DFT results

* m-hafnium dioxide, vanadium incorporated on the Hf sublattice, charge state +2, total spin 1/2, approximate point group C1: r2SCAN on HSE06 geometries (remark: a lower, rearranged state exists) total net spin on hafnium atoms -0.03 electrons, total net spin on oxygen atoms 1.05 electrons, total net spin on vanadium atoms -0.01 electrons